orthorhombic Sb2Se3, N_i center / r²SCAN+rVV10 / distance from the N atom to its nearest neighbour, Se (charge +3): 1.86 Å / distance from the N atom to its nearest neighbour, Se (charge -1): 1.88 Å / distance from the N atom to its nearest neighbour, Sb (charge -3): 2.07 Å